crystal, space group, system, functional, remark, E_surf [J m⁻²], observed
Co2PtNi2Al5, "P4/mmm, #123", "(101)-oriented surface, 5.5 Å film", SevenNet-l3i5 (machine-learned potential), -, 1.92, -
CsRbBi2S4, "C2, #5", "(100)-oriented surface, 7.8 Å film", DFT (r2SCAN), -, 0.17, -
V11Cr, Cmmm, "(010) surface, 12.5 Å film", SOGGA, doubtful: it includes the strain energy of another functional's geometry, 2.84, -
SrCa2Ga2, I4/mmm, "(100) surface, 9.7 Å film", PET-MAD-S 1.6 (machine-learned potential), -, 0.59, -
CoNiAs, "P-62m, #189", "(10-10)-oriented surface, 15.6 Å film", AM05, doubtful: it includes the strain energy of another functional's geometry, 1.74, -
IrSn4, Ccce, "(010) surface, 5.7 Å film", vdW-DF-cx, doubtful: it includes the strain energy of another functional's geometry, 0.79, -
Sc3Te2Se2, C2/m, "(110) surface, 11.1 Å film", MACE-MPA-0 (machine-learned potential), -, 0.53, -
Ni5CuAl4, "P4/mmm, #123", "(101)-oriented surface, 11.3 Å film", DFT (PBEsol), -, 2.51, -
ZnAlNO, Pca21, "(100) surface, 8.2 Å film", MACE-MPA-0 (machine-learned potential), -, 1.47, -
CsPdCl3, Ibam, "(010) surface, 13.6 Å film", hybrid DFT (HSE06), -, 0.12, -
SnZn2Sb2, "I4cm, #108", "(100)-oriented surface, 16.6 Å film", PET-MAD-S 1.6 (machine-learned potential), -, 0.39, -
MgCdZnS3, Imm2, "(010) surface, 7.9 Å film", PET-OMat-S+D3(BJ) (machine-learned potential), -, 0.65, -
AgAlSe2, P42/m, "(101) surface, 8.6 Å film", HSEsol, doubtful: it includes the strain energy of another functional's geometry, 0.34, -
Ti3AgTe6, "R-3, #148", "(11-20)-oriented surface, 6.6 Å film", HSEsol, doubtful: it includes the strain energy of another functional's geometry, 0.48, -
theta-aluminum(III) oxide, "C2/m, #12", "(100)-oriented surface, 17.2 Å film", DFT (PBEsol), -, 0.76, Al2O3 (phase not stated): mean surface energy 0.905 J/m² (polycrystal)
Cs2PdTeO6, P-3m1, "(11-20) surface, 6.4 Å film", SevenNet-0 (machine-learned potential), -, 0.16, -